{"compound": "adsorbate-free bixbyite In2O3(111)", "system": "etch step CCl4(g) → CCl3 (near the surface, with no covalent bond to it) + Cl (on 2 In), where the CCl3 is held as a cation (CCl4 breaking its C-Cl bond), 1.78 nm² surface cell", "method": "r2SCAN+rVV10", "scissile Cl–C bond length in the transition structure [Å]": 2.55}